Simulation summary

Calculations on the 90° Lomer dislocation in ZnS (F-43m) (1/2⟨110⟩(001) slip system, line along ⟨110⟩, most stable core structure found, dipole array with a core–core distance of 19 Å) with DFT-r2SCAN (remark: the same calculation in HSE06 missed its lab check; the crystal between the cell's cores is strongly sheared) yield a highest occupied electronic state of the two cores, referenced to the bulk valence band edge (bulk Eg = 2.71 eV) of 1.12 eV and a lowest unoccupied level relative to the bulk VBM (over both cores, bulk band gap 2.71 eV) of 2.13 eV.

Calculations on the 90° Shockley partial in InP (F-43m) (Burgers vector 1/6⟨112⟩, line along ⟨110⟩, glide plane (111), core structure: glide set, with the single-period reconstruction, dipole array with cores 20 Å apart) with dielectric-dependent r²SCAN hybrid on r²SCAN geometries (remark: the same calculation in HSE06 missed its lab check) yield a highest occupied electronic state of the two cores, referenced to the bulk valence band edge (bulk Eg = 1.5 eV) of 0.60 eV and a lowest unoccupied level relative to the bulk VBM (over both cores, bulk band gap 1.5 eV) of 1.35 eV.